[r²SCAN+rVV10//rev-vdW-DF2] reaction Rh(hfac)(CO)2* → Rh(hfac)(CO)* + CO* on Rh(111) precovered with 11.4 Al per nm², 1.57 nm² cell, hfac: hexafluoroacetylacetonate (remark: the same calculation in rev-vdW-DF2 missed its lab check on clean surfaces' barriers; the layer has a lower arrangement that the search missed; the surface itself rearranges; the search may have missed a lower arrangement of the layer; the slab's lower magnetic state isn't used; it binds differently on the clean surface): transition-state energy relative to that on the clean surface, both referenced to the gas phase = -1.79 eV
[PBEsol on rescaled r²SCAN geometries] Al3Zr (I4/mmm), free-standing 1.36 nm diameter [110] nanowire, D023 structure, 48 atoms per repeat, as Al36Zr12, 300 K, current along the wire (remark: not checked against measurements; functionals differ widely on its moments; its moments gain little, and may vanish with more k-points): G_ball = 5.56 G₀, specific ballistic conductance G_b/A = 0.297 ×10¹⁵ S/m², Sharvin conductance per unit area relative to the bulk value = 0.683, σ/σ_bulk (same constant τ) = 0.205
[r²SCAN+rVV10 on r²SCAN geometries] Mo interstitial in a-TiSi2O6, mean over the most stable site of each cell (remark: not checked against measurements; a learned potential made the glass): (+2/+3) triple donor level above the valence band = 1.70 eV, (+1/+2) double donor level above the valence band = 2.45 eV
[rev-vdW-DF2] SiO2(101) (α-cristobalite) terminated by 2.4 OH and 2.4 trimethylsilyloxy groups per nm², band of the Si-O stretch of OH bonded to Si (one mode per cell) at the reacting site after the step O-H* + HfCl4 → O-HfCl3* + HCl, 1.6 nm² per periodic cell (remark: not checked against measurements; one of several forms of this termination; the product may have lower forms): infrared intensity per cell for polarization perpendicular to the surface = 14 km/mol